Simulation summary

[r2SCAN+rVV10] LiMnPO₅ (P-1, No. 2), P-site N (NP), substituted fraction x = 1/4: ΔE_sub = 10.0 eV